{"formula": "ThPtP", "sg": "P-6m2", "xc": "DFT-PBEsol", "enthalpy of formation [eV per atom]": -1.41}
{"formula": "LuScFeNi6", "sg": "R-3m", "xc": "DFT-r2SCAN", "enthalpy of formation [eV per atom]": -0.34}